Simulation summary

We ran DFT (PBEsol) on a Bi dopant on a Sn site (Bi_Sn) in AgSn2Sb in R-3m, rhombohedral (1 in every 14 substituted) and found that its substitution energy E_sub is 0.12 eV.